DFT results

## BOS (space group Pm)
r2SCAN+rVV10 results
formation enthalpy: -1.45 eV/atom

## Pd<sub>6</sub>SnB<sub>2</sub> (space group #12)
r2SCAN meta-GGA results
formation enthalpy: -0.29 eV/atom

## Hf<sub>2</sub>ZrCo<sub>4</sub>Si<sub>4</sub> (space group #71)
r2SCAN meta-GGA results
formation enthalpy: -0.76 eV/atom

## C2H4NaO6P (space group P2/c)
r2SCAN+rVV10 results
formation enthalpy: -1.40 eV/atom

## Cs2CuHgBr6 (space group I4/mmm)
r2SCAN+U+rVV10 results
formation enthalpy: -1.16 eV/atom

## C<sub>6</sub>H<sub>6</sub>CuN<sub>2</sub>O<sub>4</sub> (space group #15)
r2SCAN+rVV10 results
formation enthalpy: -0.40 eV/atom

## CoMnPtO<sub>6</sub> (space group #163)
r2SCAN+U results
formation enthalpy: -1.06 eV/atom

## Y<sub>2</sub>Ru<sub>3</sub>Sn<sub>5</sub> (space group #72)
r2SCAN meta-GGA results
formation enthalpy: -0.44 eV/atom

## MgHf<sub>2</sub>Au<sub>6</sub> (space group #12)
r2SCAN meta-GGA results
formation enthalpy: -0.57 eV/atom

## Nb<sub>3</sub>AsP<sub>6</sub>O<sub>24</sub> (space group #146)
r2SCAN meta-GGA results
formation enthalpy: -2.44 eV/atom

## CaCrAl11 (space group C2/m)
r2SCAN meta-GGA results
formation enthalpy: -0.12 eV/atom

## HfCo<sub>5</sub> (space group #65)
r2SCAN meta-GGA results
formation enthalpy: -0.05 eV/atom

## BaPbBe<sub>2</sub>F<sub>8</sub> (space group #12)
r2SCAN meta-GGA results
formation enthalpy: -3.44 eV/atom

## Mn<sub>2</sub>GaCr<sub>3</sub>Se<sub>8</sub> (space group #166)
r2SCAN meta-GGA results
formation enthalpy: -0.84 eV/atom

## C3H5N13O2 (space group C2/c)
r2SCAN+rVV10 results
formation enthalpy: 0.11 eV/atom

## V<sub>2</sub>Mn<sub>12</sub>P<sub>7</sub> (space group #174)
r2SCAN meta-GGA results
formation enthalpy: -0.53 eV/atom

## BaNi<sub>2</sub>S<sub>4</sub> (space group #11)
r2SCAN meta-GGA results
formation enthalpy: -0.99 eV/atom

## Sr2AlTe4 (space group P21/m)
r2SCAN+rVV10 results
formation enthalpy: -1.32 eV/atom

## NaRaSc(BO3)2 (space group R-3)
r2SCAN meta-GGA results
formation enthalpy: -2.98 eV/atom

## InSb<sub>2</sub>Se<sub>4</sub>Cl (space group #12)
r2SCAN+rVV10 results
formation enthalpy: -0.57 eV/atom

## Mn<sub>2</sub>AuI<sub>8</sub> (space group #12)
r2SCAN+U+rVV10 results
formation enthalpy: -0.37 eV/atom

## Rb3La2InO6 (space group C2/m)
r2SCAN meta-GGA results
formation enthalpy: -2.41 eV/atom

## Sr2Ni2Cu (space group Immm)
r2SCAN meta-GGA results
formation enthalpy: 0.04 eV/atom

## ScMg<sub>3</sub>Ag<sub>4</sub> (space group #123)
r2SCAN meta-GGA results
formation enthalpy: -0.22 eV/atom

## SrZnAl (space group #62)
r2SCAN meta-GGA results
formation enthalpy: -0.27 eV/atom

## Zr<sub>6</sub>Co<sub>2</sub>Sn (space group #71)
r2SCAN meta-GGA results
formation enthalpy: -0.21 eV/atom

## Cs<sub>3</sub>KMg<sub>2</sub>F<sub>9</sub> (space group #164)
r2SCAN meta-GGA results
formation enthalpy: -3.11 eV/atom

## Ra3Pa2O7 (space group I4/mmm)
r2SCAN meta-GGA results
formation enthalpy: -3.29 eV/atom

## Ba2CaMnFe2F14 (space group C2/c)
r2SCAN+U results
formation enthalpy: -3.44 eV/atom

## NiRh<sub>2</sub>O<sub>4</sub> (space group #109)
r2SCAN+U results
formation enthalpy: -1.00 eV/atom

## LaYMgAl (space group #216)
r2SCAN meta-GGA results
formation enthalpy: -0.29 eV/atom

## Pd6Sb2As (space group P-62m)
r2SCAN meta-GGA results
formation enthalpy: -0.39 eV/atom